{"formula": "C8H8O4Zn", "sg": "#2", "xc": "HSE06", "calculated E_gap [eV]": 5.64}
{"formula": "VRh4Pt3", "sg": "#139", "xc": "r2SCAN", "unscreened plasma energy of the conduction electrons [eV]": 5.21, "unscreened plasma energy (minimum over polarisation directions) [eV]": 3.82, "Q_LSP (−ε′/ε″) at 633 nm": 0.71, "solar absorptance αs (opaque) [%]": 22, "visible light transmittance of a 10 nm film [%]": 10, "spectral width of the hyperbolic regime [eV]": 0.00}
{"formula": "Fe6PdPt5", "sg": "#71", "xc": "r2SCAN", "orbital-resolved DOS at EF for Fe 3d (eV⁻¹ per Fe atom)": 0.80, "orbital-resolved DOS at EF for Pd 4d (eV⁻¹ per Pd atom)": 0.20, "orbital-resolved DOS at EF for Pt 5d (eV⁻¹ per Pt atom)": 0.23}
{"formula": "NaPuSnBr6", "sg": "#163", "xc": "r²SCAN+rVV10 shifted to the HSE06 gap", "direct optical absorption onset E_onset at 1 μm⁻¹ [eV]": 3.07, "calculated E_onset − Eg [eV]": 0.29, "direct optical absorption onset E_onset at 10 μm⁻¹ [eV]": 4.72, "direct contribution to the absorption coefficient at 589 nm [per μm]": 0.00, "ideal solar conversion efficiency of a 0.5 micron thick PV cell without phonon-assisted absorption [%]": 2.8}